DFT results

## InZnZr2 (space group I4/mmm)
PBEsol results
ρ × λ (directional average): 11.40 10⁻¹⁶ Ω m²
ab-plane ρ × λ: 9.220 10⁻¹⁶ Ω m²
bulk resistivity × MFP, c direction: 21.64 10⁻¹⁶ Ω m²
ν_VRH: 0.318
polycrystalline longitudinal sound velocity: 4.655 km/s
transverse wave speed cT in a polycrystalline solid: 2.404 km/s

## Co4Rh (space group I4/m), -1% biaxial strain in the (001) plane
PBEsol+DMFT results
largest local d moment surviving at long times in the paramagnet: 0.822 μB
largest instantaneous d-shell moment m_inst: 1.661 μB
quasiparticle mass renormalisation: 2.295

## Hf2ZrIn3 (space group Cmmm)
HSE06 results
lowest Γ-point phonon frequency excluding acoustic modes (imaginary reported as negative): 107.8 1/cm

## Ga2Ge2O7 (space group Fd-3m)
PBEsol results
remark: doubtful
average ε∞: 4.990
n_avg (long-wavelength limit, mean over directions): 2.234

## Sc2N (space group R-3m)
PBEsol results
ρ × λ (directional average): 12.90 10⁻¹⁶ Ω m²
ab-plane ρ × λ: 9.572 10⁻¹⁶ Ω m²
bulk resistivity × MFP, c direction: 42.48 10⁻¹⁶ Ω m²
ν_VRH: 0.261
polycrystalline longitudinal sound velocity: 7.089 km/s
transverse wave speed cT in a polycrystalline solid: 4.029 km/s

## ZrAl2MgO6 (space group P-3m1)
PBEsol results
remark: doubtful
effective mass of electrons: 3.83 m_e

## GaHfSc2 (space group P4/mmm)
r2SCAN results
density of states N(E) averaged over approximately EF ± 0.2 eV: 0.877 states/eV per atom
average vF: 3.028 10⁵ m/s
isotropically averaged Drude plasma energy: 3.850 eV
intraband plasma frequency ωp (E ∥ ab): 4.297 eV
c-axis Drude plasma frequency: 2.748 eV
ρ × λ (directional average): 13.09 10⁻¹⁶ Ω m²

## InCu3 (space group P6_3/mmc)
HSE06 results
density of states N(E) averaged over approximately EF ± 0.2 eV: 0.278 states/eV per atom

## C15 V2Ta, +1.6% biaxial strain in the (111) plane, other dimensions held
HISS results
remark: without LO-TO splitting
ω_max(Γ): 269 1/cm

## CsScO2 (space group R-3m)
PBEsol results
n_avg (long-wavelength limit, mean over directions): 2.150
ne − no: -0.095

## calcium peroxide (space group Pna2_1), -3% biaxial strain in the (001) plane
PBEsol results
E_strain: 11.75 meV/atom
avg. in-plane stress (+ = tension): -5.206 GPa

## RbKZn2As2 (space group P-3m1)
PBEsol results
Debye temperature from elastic constants: 266.8 K

## PdAg2Mg6 (space group P-3m1), on the lattice of Mg6Rh2Pd
r2SCAN results
basal-plane ρe-ph at room temperature: 3.664 μΩ·cm
phonon contribution to the c-axis resistivity at room temperature: 4.593 μΩ·cm
λep: 0.185
electronic mean free path at room temperature: 27.42 nm

## In2Co6CN (space group Fm-3m)
GAM results
magnetization M: 0.63 μB/atom

## AcSr2NaTe4 (space group P2/m)
MS-B86bl results
mean atomic volume: 38.2 A^3/atom

## Cu3Se2 (space group R32)
vdW-DF3-opt2 results
density of states N(E) averaged over approximately EF ± 0.4 eV: 0.657 states/eV per atom